TlSn5Br12 (C2/m) / r2SCAN+rVV10 / field gradient Vzz (Tl) 5.38 ×10²¹ V/m² / field gradient's asymmetry (Tl) 0.03
La3Cu3Al (#63) / r²SCAN / field gradient Vzz (Al) 0.52 ×10²¹ V/m² / field gradient's asymmetry (Al) 0.40 / quadrupole coupling size (Al) 1.85 MHz / highest NQR line (Al) 0.540 MHz